Simulation summary

We ran LDA on the (11-20) surface of InGaSbAs (R3m) (10.8 Å film) and found that its theoretical E$_{g}$ is 0.47 eV.
We ran PBE on the Ga$_{3}$P$_{2}$As(11-20) surface (P3m1, No. 156) (5.9 Å film) and found that its theoretical E$_{g}$ is 0.45 eV.
We ran RPBE on the (010) surface of InGaAlAs3 (Imm2) (10.4 Å film) and found that its theoretical E$_{g}$ is 0.86 eV.
We ran PBE on the hcp Cd(10-11) surface (P6$_{3}$/mmc, No. 194) (14.3 Å film) and found that its theoretical E$_{g}$ is 0.00 eV. Experiment gives bulk Cd (P63/mmc) a band gap of 0 eV (a metal, no gap).